| Crystal | Space group | Functional | Remark | Result |
|---|---|---|---|---|
| Na3Y2TiSe6 | No. 164 | DFT (r2SCAN) | the magnetic order is undecided | largest atomic moment 0.88 μB; magnetisation 0.00 T |
| ordered Cr2Se0.5S2.5 | No. 5 | hybrid DFT (HSE06) | - | largest atomic moment 2.87 μB; magnetisation 0.80 T; lead of parallel spins over the best other order 27 meV per magnetic atom |
| MgCuZn3 | Cm | DFT (r2SCAN) | - | volume 14.6 Å³ per atom |
| Re9Ge | No. 38 | DFT (r2SCAN) | - | formation energy 0.05 eV per atom |